C2HO2Cl3 (space group P21/c) by r2SCAN+rVV10 → effective mass of electrons 12.00 m0
Ra3In2MoO9 (space group P-3m1) by r2SCAN → electron effective mass in the ab plane 1.7 m0
CuAu5Al (space group Cmcm) by r2SCAN → number of 3d electrons per copper atom in filled states 9.8, Cu 3d-band center vs. E_F (occupied states) -2.15 eV, number of 5d electrons per gold atom in filled states 9.7, Au 5d-band center vs. E_F (occupied states) -4.72 eV, number of 3p electrons per aluminum atom in filled states 2.6, Al 3p-band center vs. E_F (occupied states) -4.35 eV
LaAc4N5 (space group I4) by r2SCAN → average QTAIM atomic volume of La 21.0 Å^3, average QTAIM atomic volume of Ac 23.8 Å^3, average QTAIM atomic volume of N 18.6 Å^3
Ag6Si2O7 (space group P2/c) by r2SCAN → hole effective mass along the b axis 2.6 m0, effective mass of holes at an angle of 15° to [10−1] 6.6 m0, effective mass of holes at an angle of 3° to [101] 9.7 m0
BaCr3(BO3)4 (space group R32) by r2SCAN+U → absolute value of eQV_zz/h at the chromium nucleus 10.8 MHz, highest ν_NQR(Cr) 5.42 MHz
Mn3Fe4V6O24 (space group P-1) by r2SCAN+U → K/μ 2.29, longitudinal speed of sound 6.45 km/s, transverse acoustic velocity 3.39 km/s, mean sound speed 3.79 km/s, Debye temp. 483 K, minimum phonon thermal conductivity 1.3 W/(m·K)
RbBiHgCl6 (space group P-31c) by r2SCAN+rVV10 → formation enthalpy -1.34 eV/atom
K6CdBr8 (space group Fm-3m) by r2SCAN+rVV10 shifted to the HSE06 gap → static refractive index n(0) 1.64, electronic part of the relative permittivity (ε_el) 2.69, real part of the complex refractive index at 589 nm 1.67, Abbe coefficient 33, absorption threshold for vertical transitions at α = 1 μm⁻¹ 4.83 eV, theoretical offset of the absorption onset above the band gap 0.16 eV
CaY5Te6 (space group C2/m) by r2SCAN+rVV10 → C11 102 GPa, C12 35.5 GPa, C13 53.1 GPa, C22 102 GPa, C23 55.3 GPa, C33 81.9 GPa
Cu6Zn3Ga (space group P21/m) by r2SCAN → closest Cu–Ga contact distance 2.50 Å, shortest Cu–Cu distance 2.53 Å, closest Cu–Zn contact distance 2.54 Å
Sr2Mg3In4 (space group Cmce) by r2SCAN → ε″ (interband, 0.5 eV) 82, ε″ (interband, 0.75 eV) 66, ε″ (interband, 1 eV) 43, ε″ (interband, 1.25 eV) 36, ε″ (interband, 1.5 eV) 27, ε″ (interband, 2 eV) 16
YbMnF6 (space group P-1) by r2SCAN+U → theoretical bandgap energy 0.60 eV
Ba8PdBi5 (space group I-4) by r2SCAN+rVV10 → average QTAIM atomic volume of Ba 31.1 Å^3, average QTAIM atomic volume of Pd 44.5 Å^3, average QTAIM atomic volume of Bi 56.4 Å^3
Sr2La4P3O2 (space group I4/mmm) by r2SCAN+rVV10 → L* value 56, a* value 3, b* (CIELAB color) -10, CIE 1976 a,b chroma 10
C19H16FeOS (space group P1) by r2SCAN+rVV10 shifted to the HSE06 gap → absorption threshold for vertical transitions at α = 1 μm⁻¹ 3.93 eV, theoretical offset of the absorption onset above the band gap 0.03 eV, absorption threshold for vertical transitions at α = 10 μm⁻¹ 4.56 eV, α_direct at λ = 589 nm 0.00 per μm, ideal PCE at 0.5 μm absorber thickness (direct transitions only) 0.1 %